Relaxed structures from a DFT study of an N vacancy near the interface of amorphous Al2O3 on amorphous Si3N4

They can include metastable forms and reference structures, such as a clean host or a free molecule. Learned potentials proposed many of the starting structures, and made any amorphous part.

A periodic cell (Al52N71O78Si54, charge +2, net moment 1 μB), relaxed in r2SCAN:
255
Lattice="11 0 0 0 11 0 0 0 22.616" pbc="T T T"
Al 8.59 5.421 0.009
Si 5.78 1.142 0.169
N 6.544 2.672 0.233
O 0.085 4.845 0.203
N 4.495 4.848 0.274
N 10.75 1.944 0.423
N 0.115 10.201 0.441
Si 10.196 8.774 0.696
Al 2.002 9.888 0.734
N 2.251 3.265 0.785
Si 5.949 4.181 0.781
Si 3.142 1.768 1.048
Al 8.871 2.36 0.973
O 8.595 0.582 1.078
N 1.976 0.606 1.319
Si 3.135 4.629 1.31
O 2.257 6.008 1.298
N 6.801 9.293 1.336
Si 3.265 7.288 1.385
Si 0.315 0.645 1.521
N 8.803 5.988 1.728
N 5.994 0.493 1.772
N 2.416 8.635 2.003
Si 7.526 10.768 2.001
N 6.439 4.654 2.336
N 4.687 6.996 2.333
N 9.573 8.886 2.272
N 4.054 1.884 2.516
Si 5.803 8.355 2.498
N 8.844 3.107 2.685
Si 8.149 4.676 2.721
Si 8.68 7.444 2.66
N 3.694 4.489 2.981
N 10.944 0.287 3.149
Si 4.767 0.355 3.088
N 4.762 9.558 3.091
Si 5.113 5.473 3.175
N 7.076 7.545 3.262
Si 3.125 9.242 3.453
Si 9.733 10.08 3.596
N 8.12 10.763 3.618
Si 3.393 2.946 3.721
N 2.889 10.952 3.88
N 1.701 2.517 3.956
Si 1.347 0.848 4.065
N 0.361 4.971 4.17
N 9.27 7.138 4.183
N 5.616 0.699 4.519
Si 8.888 3.051 4.451
N 8.434 4.881 4.484
Si 7.301 6.506 4.671
N 5.739 5.696 4.761
Si 10.107 5.787 4.776
Si 7.223 0.42 4.965
Si 0.729 3.586 4.981
N 2.723 8.781 5.103
N 10.064 9.457 5.157
N 7.701 2.147 5.284
N 4.051 2.786 5.336
N 10.273 2.762 5.484
Si 2.753 10.479 5.6
N 1.197 0.22 5.671
Si 9.274 7.997 5.732
Si 4.922 1.388 5.893
N 7.561 7.492 6.022
N 10.225 6.679 6.268
N 7.212 10.309 6.332
Si 10.905 10.397 6.347
Si 5.235 5.547 6.396
N 1.523 3.715 6.512
Si 2.941 7.815 6.476
N 3.848 0.272 6.611
Si 3.198 3.445 6.691
N 4.636 7.257 6.7
Si 7.205 2.903 6.795
N 9.763 0.489 7.022
N 3.814 4.966 7.029
Si 7.132 8.686 7.105
N 6.071 1.64 7.175
Si 10.067 2.151 7.168
N 6.306 4.38 7.234
N 1.845 6.715 7.24
Si 8.386 10.688 7.526
Si 0.172 6.488 7.607
N 8.809 8.967 7.613
N 0.453 9.406 7.623
N 8.653 2.879 7.801
N 3.183 8.981 7.815
N 3.524 2.518 8.115
Si 0.901 3.905 8.142
Si 3.546 0.825 8.215
Si 2.954 5.824 8.241
Si 4.552 8.001 8.23
N 0.277 2.358 8.469
N 10.717 5.049 8.495
N 6.168 8.451 8.576
Si 10.166 8.846 8.624
Si 1.833 9.643 8.631
N 2.065 0.309 8.812
Si 6.285 1.115 8.82
N 7.636 0.034 9.033
Si 6.062 4.071 9.019
N 10.661 7.351 8.997
N 2.178 4.579 9.068
N 4.79 0.474 9.372
N 3.829 6.883 9.383
Si 8.323 3.257 9.463
N 6.734 2.555 9.559
Si 3.291 3.412 9.594
N 7.53 4.829 9.563
Si 1.201 1.517 9.685
N 4.692 4.304 9.994
Si 10.613 6.011 9.974
N 9.918 9.792 9.965
Si 6.189 8.445 10.311
N 1.613 9.138 10.263
Si 8.394 10.337 10.441
N 2.36 2.429 10.627
Al 3.07 8.106 10.701
N 9.377 3.078 10.808
O 6.307 6.753 10.842
Si 7.673 5.742 10.899
N 4.7 9.106 10.876
Si 4.597 10.854 10.947
N 0.288 0.822 10.986
Al 4.583 5.793 11.046
O 9.255 6.107 10.975
Si 0.307 10.03 10.958
O 0.773 5.934 11.067
N 7.481 9.058 11.204
Si 9.858 1.611 11.57
N 8.672 0.435 11.689
O 3.273 0.093 11.966
O 3.449 6.898 11.952
N 5.687 0.451 12.124
Al 2.649 1.756 12.317
Al 9.256 4.07 12.377
O 7.657 4.981 12.44
O 10.991 9.543 12.424
O 4.981 5.143 12.786
Al 0.974 5.825 12.77
Al 7.355 0.32 12.898
Al 7.287 8.485 12.983
O 3.984 2.769 13.074
O 9.841 2.361 13.187
O 1.995 4.452 13.348
O 10.574 4.758 13.261
Al 5.356 1.779 13.424
Al 4.691 10.273 13.384
Al 4.295 7.296 13.476
O 6.15 7.256 13.472
O 1.426 1.722 13.718
O 1.202 7.211 13.72
Al 9.926 9.758 13.699
Al 6.482 5.501 13.8
O 8.867 8.3 13.81
O 7.088 1.802 13.93
Al 0.615 3.384 13.889
Al 3.689 4.404 13.915
O 6.614 9.868 13.913
O 3.912 8.888 13.967
O 8.744 10.932 14.279
O 4.495 0.617 14.499
Al 8.79 1.736 14.829
O 3.846 6.17 14.759
O 0.265 9.91 14.888
Al 0.901 8.255 14.987
Al 0.981 0.58 15.065
O 7.859 5.983 15.082
O 5.954 4.294 15.165
Al 8.818 7.436 15.382
O 8.746 3.433 15.506
O 3.401 3.658 15.643
Al 7.461 10.257 15.575
O 0.556 3.611 15.672
O 10.49 1.32 15.754
O 10.539 7.421 15.925
O 2.32 0.166 16.124
Al 4.248 0.277 16.206
Al 7.463 4.569 16.155
Al 3.142 6.801 16.203
O 2.178 8.29 16.216
O 8.108 8.755 16.378
O 8.16 0.883 16.452
Al 4.948 3.464 16.503
O 6.029 10.686 16.49
Al 10.086 3.53 16.638
O 1.823 5.682 16.558
Al 1.992 3.93 16.659
O 4.877 1.768 16.93
Al 0.257 6.312 17.084
Al 6.617 1.32 17.311
O 9.806 5.228 17.276
Al 2.308 9.745 17.259
Al 9.859 0.829 17.381
O 6.814 3.213 17.369
O 6.909 5.7 17.613
O 4.204 6.835 17.609
O 3.96 10.114 17.589
O 9.572 2.534 18.018
O 4.549 4.196 18.093
O 9.508 10.2 18.121
Al 5.875 6.98 18.23
O 1.46 3.463 18.296
O 6.364 8.621 18.349
Al 8.175 8.96 18.269
O 0.432 0.835 18.371
O 1.306 9.318 18.602
Al 5.405 10.122 18.607
O 0.821 6.481 18.727
Al 6.307 4.334 18.758
O 6.72 0.39 18.858
Al 9.126 5.665 18.939
O 8.858 7.395 19.01
Al 3.663 6.231 19.236
Al 10.952 10.322 19.305
Al 1.438 1.942 19.407
Al 9.237 3.17 19.613
Al 3.991 3.395 19.647
O 7.913 4.495 19.631
O 3.225 1.822 19.677
O 10.305 4.578 19.722
Al 1.079 4.849 19.844
O 5.366 6.156 19.828
Al 1.269 7.865 19.794
O 3.084 7.741 19.919
O 2.915 4.83 19.966
O 5.678 3.425 20.196
O 7.961 9.439 20.199
O 4.512 10.177 20.15
Al 7.89 0.317 20.302
O 8.101 2.103 20.391
O 10.835 8.792 20.405
O 9.765 0.274 20.484
O 1.375 0.545 20.693
Al 9.215 8.157 20.667
Al 3.296 0.353 20.924
O 0.963 3.196 20.896
O 1.085 6.452 21.101
Al 4.061 8.699 21.142
Al 7.173 3.386 21.239
O 9.496 6.461 21.5
O 5.86 8.089 21.516
Al 10.928 0.521 21.718
O 6.71 0.104 21.766
Al 5.263 6.328 21.843
O 2.849 9.771 21.859
Al 7.048 9.288 22.067
O 6.813 5.273 22.198
O 8.759 3.704 22.298
O 8.831 8.733 22.346
N 4.142 1.224 22.367
Si 0.058 6.451 22.351
O 3.8 7.404 22.438
Si 0.759 3.346 22.566

A periodic cell (Al52N71O78Si54, charge +2, net moment 1 μB), relaxed in r2SCAN:
255
Lattice="11 0 0 0 11 0 0 0 22.616" pbc="T T T"
Si 5.817 1.135 0.168
N 6.572 2.675 0.223
Si 0.946 6.189 0.15
O 0.211 4.743 0.348
N 4.505 4.862 0.251
N 10.775 1.913 0.426
N 0.133 10.21 0.451
O 0.108 7.495 0.601
Si 10.158 8.855 0.735
Al 2.01 9.852 0.744
N 2.303 3.233 0.814
Si 5.986 4.194 0.752
Al 8.882 2.388 0.969
O 8.602 0.605 1.08
Si 3.192 1.733 1.064
N 2.01 0.58 1.329
Si 3.17 4.622 1.28
N 6.819 9.283 1.338
Si 3.301 7.234 1.36
Si 0.342 0.635 1.521
N 8.787 6.027 1.662
N 6.009 0.478 1.773
N 2.448 8.565 2.006
Si 7.552 10.764 2.003
N 6.429 4.649 2.328
N 4.706 6.968 2.325
N 9.464 8.994 2.259
N 4.079 1.886 2.536
Si 5.839 8.344 2.505
Si 8.703 7.458 2.64
N 8.851 3.152 2.68
Si 8.156 4.723 2.661
N 3.652 4.516 2.957
Si 4.789 0.345 3.095
N 10.952 0.295 3.145
N 4.785 9.536 3.103
Si 5.116 5.452 3.164
N 7.099 7.498 3.279
Si 3.149 9.212 3.463
Si 9.713 10.126 3.606
N 8.114 10.818 3.633
Si 3.374 2.939 3.718
N 2.896 10.926 3.872
N 1.696 2.501 3.952
Si 1.356 0.83 4.061
N 0.383 4.944 4.115
N 9.486 7.212 4.073
Si 8.865 3.099 4.439
N 8.421 4.972 4.432
N 5.611 0.705 4.529
Si 10.164 5.821 4.71
Si 7.239 6.449 4.685
N 5.693 5.666 4.767
Si 7.217 0.451 4.979
Si 0.718 3.575 4.972
N 2.723 8.766 5.103
N 10.059 9.495 5.157
N 7.673 2.201 5.277
N 4.038 2.802 5.33
N 10.244 2.796 5.481
Si 9.327 7.984 5.636
Si 2.754 10.466 5.603
N 1.201 0.217 5.668
Si 4.911 1.4 5.894
N 7.612 7.491 5.964
N 10.243 6.669 6.232
N 7.213 10.312 6.324
Si 5.204 5.54 6.415
Si 10.899 10.415 6.356
N 1.502 3.716 6.506
Si 2.935 7.807 6.481
N 3.84 0.28 6.606
Si 3.176 3.446 6.691
N 4.632 7.251 6.695
Si 7.189 2.921 6.804
N 9.75 0.507 7.019
N 3.787 4.964 7.039
Si 7.166 8.672 7.078
N 6.063 1.649 7.172
Si 10.047 2.168 7.171
N 6.29 4.396 7.244
N 1.835 6.714 7.239
Si 8.378 10.689 7.527
Si 0.159 6.485 7.593
N 8.803 8.978 7.624
N 0.449 9.416 7.62
N 8.635 2.891 7.808
N 3.181 8.983 7.807
N 3.51 2.521 8.112
Si 0.88 3.911 8.143
Si 3.537 0.828 8.214
Si 4.555 8.002 8.227
Si 2.935 5.827 8.254
N 0.263 2.363 8.466
N 10.694 5.052 8.486
N 6.182 8.43 8.552
Si 10.161 8.848 8.618
Si 1.828 9.644 8.629
N 2.055 0.312 8.806
Si 6.276 1.117 8.819
N 7.625 0.039 9.029
Si 6.05 4.076 9.034
N 10.666 7.354 8.98
N 2.157 4.579 9.071
N 4.78 0.479 9.367
N 3.82 6.887 9.378
Si 8.308 3.26 9.474
N 6.718 2.558 9.56
Si 3.276 3.414 9.595
N 7.517 4.83 9.573
Si 1.191 1.519 9.681
N 4.674 4.308 9.999
Si 10.589 6.022 9.969
N 9.913 9.787 9.964
Si 6.191 8.441 10.295
N 1.607 9.139 10.261
Si 8.386 10.334 10.433
N 2.35 2.428 10.625
Al 3.067 8.111 10.703
N 9.366 3.084 10.815
O 6.294 6.752 10.846
N 4.698 9.105 10.843
Si 7.668 5.75 10.905
Si 4.589 10.851 10.941
N 0.278 0.824 10.975
O 9.228 6.172 10.951
Si 0.3 10.033 10.955
Al 4.575 5.795 11.057
O 0.74 5.918 11.069
N 7.474 9.056 11.2
Si 9.848 1.606 11.56
N 8.651 0.448 11.662
O 3.261 0.091 11.95
O 3.441 6.9 11.952
N 5.677 0.444 12.12
Al 2.643 1.751 12.316
Al 9.228 4.026 12.415
O 7.654 4.979 12.44
O 10.988 9.568 12.427
O 4.964 5.145 12.799
Al 0.941 5.802 12.772
Al 7.352 0.31 12.884
Al 7.282 8.466 12.98
O 3.977 2.761 13.083
O 9.827 2.338 13.186
O 10.553 4.731 13.273
Al 5.352 1.769 13.427
O 1.975 4.435 13.354
Al 4.698 10.259 13.384
O 6.141 7.243 13.483
Al 4.281 7.277 13.489
O 1.421 1.702 13.713
O 1.158 7.189 13.72
Al 9.925 9.718 13.711
Al 6.477 5.488 13.811
O 8.865 8.263 13.799
O 7.086 1.787 13.922
Al 0.605 3.362 13.912
Al 3.669 4.395 13.927
O 3.905 8.879 13.947
O 6.6 9.855 13.9
O 8.735 10.906 14.246
O 4.494 0.601 14.498
Al 8.797 1.713 14.825
O 3.805 6.157 14.773
O 0.257 9.856 14.903
Al 0.983 0.531 15.042
Al 0.876 8.197 15.02
O 7.853 5.961 15.082
O 5.946 4.271 15.161
Al 8.812 7.408 15.384
O 8.743 3.422 15.496
Al 7.445 10.254 15.551
O 10.492 1.258 15.715
O 0.537 3.585 15.697
O 3.375 3.665 15.661
O 10.52 7.376 15.96
O 2.318 0.133 16.111
Al 4.237 0.258 16.206
Al 7.458 4.561 16.173
Al 3.105 6.762 16.233
O 2.18 8.267 16.212
O 8.098 8.757 16.33
O 8.152 0.853 16.423
Al 4.937 3.452 16.495
O 6.017 10.658 16.496
Al 10.053 3.568 16.657
Al 1.966 3.919 16.687
O 1.771 5.678 16.652
O 4.878 1.753 16.912
Al 0.17 6.284 17.187
Al 9.881 0.794 17.348
Al 6.619 1.302 17.298
Al 2.301 9.716 17.258
O 6.831 3.177 17.364
O 9.781 5.18 17.393
O 6.819 5.664 17.576
O 4.177 6.819 17.63
O 3.948 10.104 17.6
O 9.578 2.474 17.971
O 4.562 4.162 18.093
O 9.498 10.191 18.115
Al 5.862 6.964 18.217
Al 8.191 8.926 18.192
O 1.487 3.413 18.327
O 6.375 8.601 18.336
O 0.454 0.784 18.365
O 1.289 9.254 18.588
Al 5.417 10.106 18.588
Al 6.331 4.303 18.735
O 0.743 6.421 18.845
O 6.725 0.38 18.854
O 8.952 7.451 18.854
Al 9.222 5.744 19.343
Al 3.662 6.204 19.251
Al 10.947 10.274 19.293
Al 1.473 1.882 19.396
Al 9.209 3.135 19.527
Al 4.022 3.352 19.632
O 7.923 4.457 19.619
O 3.263 1.771 19.672
O 10.354 4.429 19.808
O 5.361 6.173 19.846
Al 1.261 7.828 19.827
Al 1.112 4.758 19.89
O 3.067 7.714 19.935
O 2.952 4.782 19.965
O 4.528 10.147 20.145
O 5.701 3.417 20.196
O 7.938 9.416 20.237
Al 7.898 0.297 20.295
O 8.133 2.081 20.403
O 10.859 8.766 20.443
O 9.778 0.229 20.482
Al 9.212 8.145 20.622
O 1.404 0.509 20.7
Al 3.328 0.331 20.928
O 1.074 3.135 20.945
O 9.126 6.414 21.085
Al 4.07 8.681 21.132
Al 7.223 3.402 21.226
O 1.201 6.288 21.185
O 5.836 8.085 21.56
Al 10.944 0.497 21.705
O 6.731 0.093 21.773
Al 5.309 6.311 21.786
O 2.884 9.749 21.885
Al 7.078 9.266 22.048
O 6.823 5.253 22.2
O 8.803 3.744 22.322
O 8.871 8.667 22.349
N 4.174 1.208 22.373
O 3.761 7.342 22.408
Al 8.687 5.498 22.521
Si 0.822 3.241 22.583

A periodic cell (Al52N71O78Si54, charge +3), relaxed in r2SCAN:
255
Lattice="11 0 0 0 11 0 0 0 22.616" pbc="T T T"
Si 5.812 1.163 0.162
N 6.569 2.697 0.218
Si 0.692 6.361 0.179
O 0.147 4.794 0.291
N 4.505 4.883 0.278
N 10.764 1.914 0.413
N 0.15 10.178 0.44
Si 5.99 4.219 0.749
Si 10.257 8.738 0.717
Al 2.032 9.905 0.725
N 2.272 3.253 0.812
Al 8.874 2.373 0.941
Si 3.163 1.757 1.043
O 8.623 0.584 1.075
O 2.193 6.048 1.187
N 1.99 0.61 1.341
Si 3.17 4.602 1.285
N 6.853 9.28 1.315
Si 3.326 7.347 1.366
Si 0.318 0.628 1.509
N 8.828 6.012 1.688
N 6.027 0.551 1.778
N 2.427 8.637 2.001
Si 7.533 10.773 1.975
N 6.449 4.667 2.329
N 4.692 7.006 2.333
N 9.616 8.879 2.285
N 4.057 1.893 2.526
Si 5.831 8.384 2.456
Si 8.681 7.458 2.633
N 8.863 3.12 2.668
Si 8.172 4.696 2.671
N 3.675 4.526 2.964
N 4.776 9.582 3.049
N 10.947 0.292 3.143
Si 4.814 0.379 3.062
Si 5.133 5.482 3.158
N 7.075 7.553 3.242
Si 3.146 9.266 3.446
Si 9.74 10.084 3.587
N 8.124 10.762 3.606
Si 3.387 2.965 3.711
N 2.89 10.965 3.878
Si 1.349 0.847 4.046
N 1.696 2.53 3.954
N 0.397 5.021 4.223
N 9.236 7.144 4.184
Si 8.872 3.059 4.426
N 5.622 0.7 4.518
N 8.454 4.882 4.461
Si 7.309 6.534 4.652
N 5.747 5.707 4.751
Si 10.072 5.8 4.786
Si 7.232 0.421 4.949
Si 0.724 3.575 4.975
N 2.743 8.796 5.092
N 10.067 9.467 5.153
N 7.694 2.16 5.28
N 4.051 2.795 5.321
N 10.263 2.785 5.471
Si 2.751 10.493 5.595
N 1.197 0.24 5.664
Si 9.261 8.024 5.737
Si 4.919 1.389 5.88
N 7.545 7.512 6.015
N 10.215 6.696 6.265
N 7.201 10.329 6.334
Si 10.904 10.415 6.336
Si 5.239 5.585 6.382
N 1.525 3.72 6.505
Si 2.95 7.835 6.467
N 3.845 0.286 6.609
Si 3.207 3.442 6.681
N 4.636 7.267 6.707
Si 7.198 2.917 6.793
N 9.754 0.507 7.007
N 3.813 4.969 7.008
Si 7.12 8.695 7.113
N 6.055 1.663 7.178
Si 10.053 2.167 7.155
N 6.29 4.4 7.244
N 1.856 6.713 7.205
Si 8.386 10.695 7.521
Si 0.183 6.508 7.593
N 8.812 8.97 7.595
N 0.451 9.428 7.613
N 8.645 2.904 7.796
N 3.177 8.994 7.808
N 3.528 2.531 8.108
Si 0.885 3.925 8.148
Si 3.554 0.829 8.219
Si 2.956 5.845 8.238
Si 4.544 8.018 8.245
N 0.276 2.373 8.444
N 10.709 5.072 8.482
N 6.165 8.457 8.578
Si 10.17 8.857 8.616
Si 1.826 9.659 8.627
N 2.059 0.333 8.801
Si 6.281 1.116 8.831
N 7.625 0.031 9.018
Si 6.063 4.083 9.044
N 2.176 4.589 9.046
N 10.713 7.375 8.985
N 4.785 0.49 9.38
N 3.814 6.892 9.378
Si 8.322 3.277 9.473
N 6.735 2.564 9.553
Si 3.284 3.425 9.603
N 7.526 4.843 9.568
Si 1.191 1.531 9.686
N 4.682 4.316 9.996
Si 10.597 6.044 9.976
N 9.902 9.791 9.958
Si 6.177 8.453 10.321
N 1.604 9.162 10.258
Si 8.378 10.34 10.438
N 2.34 2.453 10.62
Al 3.057 8.119 10.718
N 9.38 3.108 10.809
O 6.292 6.758 10.842
N 4.68 9.112 10.845
Si 7.677 5.769 10.903
O 9.225 6.227 10.923
N 0.263 0.837 10.959
Si 0.289 10.049 10.953
Si 4.572 10.858 10.963
Al 4.582 5.797 11.075
O 0.748 5.91 11.068
N 7.466 9.068 11.213
N 8.631 0.475 11.642
Si 9.838 1.621 11.558
O 3.231 0.125 11.917
O 3.439 6.901 11.954
N 5.667 0.437 12.14
Al 2.642 1.772 12.321
Al 9.228 4.02 12.435
O 7.669 4.998 12.432
O 10.966 9.591 12.421
O 4.972 5.149 12.799
Al 0.946 5.811 12.778
Al 7.356 0.324 12.89
Al 7.293 8.471 12.996
O 3.978 2.772 13.084
O 9.808 2.342 13.179
O 10.56 4.734 13.273
Al 5.346 1.776 13.441
O 1.986 4.452 13.361
Al 4.749 10.253 13.433
Al 4.281 7.284 13.493
O 6.142 7.251 13.476
O 1.416 1.72 13.712
O 1.15 7.213 13.705
Al 9.93 9.723 13.729
Al 6.482 5.498 13.816
O 8.874 8.265 13.805
O 7.084 1.8 13.922
Al 0.623 3.382 13.929
Al 3.68 4.405 13.944
O 3.902 8.887 13.938
O 6.604 9.858 13.918
O 8.733 10.916 14.237
O 4.494 0.609 14.513
Al 8.797 1.726 14.831
O 3.809 6.167 14.777
O 0.267 9.865 14.902
Al 0.985 0.543 15.048
Al 0.885 8.204 15.023
O 7.852 5.97 15.082
O 5.938 4.283 15.161
Al 8.822 7.41 15.392
O 8.74 3.439 15.499
Al 7.45 10.269 15.568
O 10.489 1.266 15.71
O 0.539 3.598 15.709
O 3.375 3.672 15.668
O 10.53 7.387 15.967
O 2.317 0.146 16.121
Al 4.229 0.274 16.223
Al 7.448 4.574 16.179
Al 3.114 6.776 16.242
O 2.189 8.28 16.209
O 8.105 8.765 16.327
O 8.149 0.869 16.421
Al 4.934 3.465 16.512
O 6.018 10.669 16.509
Al 10.05 3.596 16.663
Al 1.97 3.937 16.699
O 1.776 5.694 16.654
O 4.876 1.765 16.926
Al 0.183 6.308 17.207
Al 9.884 0.813 17.349
Al 6.62 1.321 17.308
Al 2.301 9.722 17.267
O 6.816 3.199 17.37
O 9.786 5.207 17.401
O 6.817 5.683 17.578
O 4.182 6.843 17.638
O 3.95 10.109 17.604
O 9.575 2.493 17.969
O 4.54 4.186 18.104
O 9.497 10.204 18.111
Al 5.865 6.984 18.227
Al 8.205 8.932 18.182
O 1.487 3.439 18.34
O 6.395 8.617 18.349
O 0.455 0.8 18.361
O 1.288 9.258 18.594
Al 5.429 10.122 18.578
Al 6.314 4.332 18.747
O 6.742 0.389 18.855
O 0.771 6.426 18.865
O 8.96 7.466 18.863
Al 9.211 5.753 19.341
Al 3.658 6.228 19.259
Al 10.948 10.286 19.284
Al 1.467 1.899 19.402
Al 9.206 3.146 19.531
O 7.914 4.469 19.622
O 3.258 1.799 19.675
Al 4.004 3.385 19.651
O 10.346 4.445 19.808
O 5.363 6.176 19.846
Al 1.102 4.771 19.877
O 3.079 7.737 19.949
Al 1.264 7.841 19.871
O 2.934 4.822 20.001
O 4.543 10.177 20.136
O 5.688 3.438 20.204
Al 7.899 0.312 20.302
O 7.954 9.432 20.287
O 8.124 2.094 20.401
O 10.853 8.799 20.447
O 9.78 0.257 20.468
Al 9.22 8.15 20.631
O 1.408 0.524 20.698
Al 3.336 0.354 20.911
O 1.063 3.157 20.942
O 9.129 6.413 21.089
Al 4.096 8.711 21.124
Al 7.215 3.413 21.217
O 1.139 6.447 21.247
O 5.864 8.099 21.531
Al 10.945 0.486 21.695
O 6.727 0.115 21.78
Al 5.314 6.34 21.794
O 2.906 9.781 21.876
Al 7.1 9.272 22.042
O 6.827 5.283 22.216
O 8.789 3.741 22.316
N 4.165 1.232 22.372
O 3.807 7.408 22.43
O 8.922 8.608 22.38
Al 8.691 5.491 22.524
Si 0.786 3.287 22.573
